Computed values

Q: What does r2SCAN+rVV10 give for the etch step (*O)SiF3 + HF(g) + H2O(g) → *OH + H2O(g) + SiF4(g) (HF breaking the last Si-O back bond, with H2O as the proton's relay) on α-cristobalite SiO$_2$(101) slab terminated by 4.9 single Si–OH groups per nm² of surface (periodic slab with a lateral area of 1.63 nm²) (remark: the saddle covers only a later part of the step; the saddle covers only part of the step)?
A: The Si-F distance at the transition state (a bond that the reaction forms) is 1.64 Å, the O-H distance at the TS (shorter of the two bonds formed) is 0.97 Å, the O-H distance at the TS (longer of the two bonds formed) is 1.04 Å, the scissile F–H bond length in the transition structure is 2.08 Å, the scissile O–H bond length in the transition structure is 1.47 Å and the scissile Si–O bond length in the transition structure is 1.87 Å.

Task: estimate the r2SCAN+rVV10 result for the etch step F(g) → F (on its neighbour Si), with the surface's C-Si parted (the first reaction of F• near the C-Si back bond of (*Si)3CF) on 4H-polytype SiC(000$\bar{1}$) with one F atom bonded to each outermost C (lateral cell area of 0.98 nm²) (remark: on the hexagonally stacked one of this polytype's two terraces).
Answer: silicon-fluorine distance in the transition-state geometry, for the bond that forms 3.26 Å and ν$_{imag}$ of the transition state (lower bound) 81 cm^-1